Calculated properties

According to LC-ωPBE, K2Sn4SeS7 in P1 (remark: doubtful: it includes the strain energy of another functional's geometry) has an energy of mixing from KSn2Se4 and KSn2S4 in the Cm structure of -0.717 meV/atom.